Crystal & Space group & System & Functional & Remark & Result & lab value \\
\hline
AlLaSi2 & No. 164 & - & r2SCAN & - & electronic DOS in a window of about ±0.2 eV centered on the Fermi energy 0.288 states/eV per atom & - \\
VTiGe & No. 139 & +1% [100] uniaxial strain & r2SCAN & - & electronic DOS in a window of about ±0.2 eV centered on the Fermi energy 0.518 states/eV per atom; ΔE vs. the undeformed cell 0.185 meV per atom; σ (uniaxial, tension positive) 0.444 GPa & - \\
Co3Ag2Al & C2/m & - & BEEF-vdW & - & electronic DOS in a window of about ±0.2 eV centered on the Fermi energy 0.847 states/eV per atom; spin polarisation in the vicinity of the Fermi level -59.54 %; maximum site-projected spin moment 1.805 μB & - \\
GaCuNi2 & No. 123 & [110]–[001] shear strain: +2.25% & OFR2 & - & electronic DOS in a window of about ±0.2 eV centered on the Fermi energy 0.328 states/eV per atom; ΔE vs. the undeformed cell 2.273 meV per atom; σ_shear 2.835 GPa & - \\
NiLaSi2 & No. 160 & fixed SrNiSi2 cell & r2SCAN & - & electronic DOS in a window of about ±0.2 eV centered on the Fermi energy 0.475 states/eV per atom; mean carrier speed at the Fermi energy 4.143 10⁵ m/s; directionally averaged bare plasma frequency 3.632 eV; free-carrier plasma energy in the ab plane 3.846 eV; intraband plasma frequency ωp (E ∥ c) 3.161 eV; direction-averaged ρλ 18.36 10⁻¹⁶ Ω m² & - \\
Zr3SnCGe3 & No. 156 & - & TPSS & - & electronic DOS in a window of about ±0.2 eV centered on the Fermi energy 0.515 states/eV per atom & - \\
Ti3MgC & No. 221 & - & PBEsol & - & electronic DOS in a window of about ±0.2 eV centered on the Fermi energy 0.593 states/eV per atom; Voigt–Reuss–Hill shear modulus 104.3 GPa; VRH-averaged elastic modulus E 251.0 GPa; single-crystal elastic constant C11 305.3 GPa; single-crystal elastic constant C12 58.99 GPa; single-crystal elastic constant C44 93.31 GPa & - \\
Sn2Ni & No. 225 & - & r2SCAN & doubtful & electronic DOS in a window of about ±0.2 eV centered on the Fermi energy 0.371 states/eV per atom; mean carrier speed at the Fermi energy 8.619 10⁵ m/s & - \\
D022 vanadium trialuminide & No. 139 & under uniaxial strain of +1.6% in the [100] direction, other dimensions fixed & LDA & - & electronic DOS in a window of about ±0.2 eV centered on the Fermi energy 0.254 states/eV per atom; mean carrier speed at the Fermi energy 1.984 10⁵ m/s; ΔE vs. the undeformed cell 2.704 meV per atom; σ (uniaxial, tension positive) 3.818 GPa & - \\
Al4CuPtRu2 & No. 21 & - & r2SCAN & - & electronic DOS in a window of about ±0.2 eV centered on the Fermi energy 0.561 states/eV per atom & - \\
PtSnS2Te2 & No. 10 & - & rVV10 & doubtful: it relaxed to a cell whose proportions differ from the given one's by over 8% & electronic DOS in a window of about ±0.2 eV centered on the Fermi energy 0.236 states/eV per atom; Voigt–Reuss–Hill shear modulus 19.86 GPa; VRH-averaged elastic modulus E 51.02 GPa; ν (Hill average) 0.284; vL (polycrystal) 3.126 km/s; transverse elastic wave velocity in the polycrystal 1.716 km/s & - \\
In2BNSb2 & No. 8 & - & HSE06 & - & electronic DOS in a window of about ±0.2 eV centered on the Fermi energy 0.140 states/eV per atom & - \\
Al4Cu2RuIr & No. 35 & - & PBEsol & - & electronic DOS in a window of about ±0.2 eV centered on the Fermi energy 0.332 states/eV per atom; Voigt–Reuss–Hill shear modulus 89.67 GPa; VRH-averaged elastic modulus E 231.1 GPa; ν (Hill average) 0.288; vL (polycrystal) 6.017 km/s; transverse elastic wave velocity in the polycrystal 3.281 km/s & - \\
diplatinum silicide & No. 139 & -2% [001] uniaxial strain & r²SCAN+SOC & - & electronic DOS in a window of about ±0.2 eV centered on the Fermi energy 0.311 states/eV per atom; mean carrier speed at the Fermi energy 7.948 10⁵ m/s; ΔE vs. the undeformed cell 3.597 meV per atom; σ (uniaxial, tension positive) -2.996 GPa & - \\
CoNbGe & No. 186 & - & SOGGA11 & - & electronic DOS in a window of about ±0.2 eV centered on the Fermi energy 0.227 states/eV per atom & - \\
ZrHf5O3 & No. 157 & - & optB88-vdW & - & electronic DOS in a window of about ±0.2 eV centered on the Fermi energy 0.252 states/eV per atom & - \\
Zn2Pt4YCa & No. 187 & - & PBEsol & - & electronic DOS in a window of about ±0.2 eV centered on the Fermi energy 0.398 states/eV per atom; Voigt–Reuss–Hill shear modulus 42.06 GPa; VRH-averaged elastic modulus E 111.1 GPa; single-crystal elastic constant C11 186.0 GPa; single-crystal elastic constant C12 107.4 GPa; single-crystal elastic constant C13 63.23 GPa & - \\
Al3BSb4 & R3m & - & rev-vdW-DF2 & - & electronic DOS in a window of about ±0.2 eV centered on the Fermi energy 0.035 states/eV per atom & - \\
B2 MnPd & Pm-3m & - & rev-vdW-DF2 & not the ground state & electronic DOS in a window of about ±0.2 eV centered on the Fermi energy 0.592 states/eV per atom; spin polarisation in the vicinity of the Fermi level -55.48 %; maximum site-projected spin moment 3.895 μB & MnPd (CuAuI type, P4/mmm): ordered moment = 4.4 μB (for Mn, 298 K, neutron diffraction) \\
LaNi2PC & Cmcm & - & PBEsol & - & electronic DOS in a window of about ±0.2 eV centered on the Fermi energy 0.787 states/eV per atom & - \\
PtRh2Hf & No. 123 & - & r2SCAN & - & electronic DOS in a window of about ±0.2 eV centered on the Fermi energy 0.603 states/eV per atom; mean carrier speed at the Fermi energy 5.027 10⁵ m/s & - \\
Zr4PtGa & I422 & - & PBEsol & - & electronic DOS in a window of about ±0.2 eV centered on the Fermi energy 1.002 states/eV per atom; Voigt–Reuss–Hill shear modulus 26.45 GPa; VRH-averaged elastic modulus E 74.40 GPa; single-crystal elastic constant C11 179.3 GPa; single-crystal elastic constant C12 111.1 GPa; single-crystal elastic constant C13 113.0 GPa & - \\
delta-SnAu & - & under uniaxial strain of +3% in the [1-100] direction, other dimensions fixed & PBEsol & - & electronic DOS in a window of about ±0.2 eV centered on the Fermi energy 0.338 states/eV per atom; mean carrier speed at the Fermi energy 11.26 10⁵ m/s; ΔE vs. the undeformed cell 6.651 meV per atom; σ (uniaxial, tension positive) 3.074 GPa & - \\
Sc3ZrSn2 & P-4m2 & - & LDA & - & electronic DOS in a window of about ±0.2 eV centered on the Fermi energy 0.840 states/eV per atom & - \\
InMg2Sr & No. 216 & - & vdW-DF3-opt2 & doubtful & electronic DOS in a window of about ±0.2 eV centered on the Fermi energy 0.437 states/eV per atom; mean carrier speed at the Fermi energy 6.948 10⁵ m/s & - \\
LaYSi2 & No. 38 & - & r2SCAN & - & electronic DOS in a window of about ±0.2 eV centered on the Fermi energy 0.668 states/eV per atom; mean carrier speed at the Fermi energy 3.213 10⁵ m/s; directionally averaged bare plasma frequency 3.160 eV; direction-averaged ρλ 20.01 10⁻¹⁶ Ω m² & - \\
ZrAuZnSn & Pmmm & - & HSE06 & - & electronic DOS in a window of about ±0.2 eV centered on the Fermi energy 0.264 states/eV per atom; mean carrier speed at the Fermi energy 7.914 10⁵ m/s & - \\
molybdenum(III) oxide & No. 167 & +0.5% [11-20] uniaxial strain & PBEsol & - & electronic DOS in a window of about ±0.2 eV centered on the Fermi energy 0.158 states/eV per atom; ΔE vs. the undeformed cell 0.256 meV per atom; σ (uniaxial, tension positive) 1.537 GPa & - \\
GaPtW6 & No. 200 & - & LDA & doubtful & electronic DOS in a window of about ±0.2 eV centered on the Fermi energy 0.462 states/eV per atom & - \\
GaTa2C MAX phase & No. 194 & -1.2% equibiaxial strain in (0001) & AM05 & - & electronic DOS in a window of about ±0.2 eV centered on the Fermi energy 0.362 states/eV per atom; ΔE vs. the undeformed cell 4.198 meV per atom; mean in-plane stress (negative in compression) -4.072 GPa & - \\
AlCuTi & No. 71 & fixed TiAuAl cell & SCAN & - & electronic DOS in a window of about ±0.2 eV centered on the Fermi energy 0.896 states/eV per atom & - \\
Si3GeSn2 & P3m1 & - & vdW-DF3-opt2 & - & electronic DOS in a window of about ±0.2 eV centered on the Fermi energy 0.033 states/eV per atom & - \\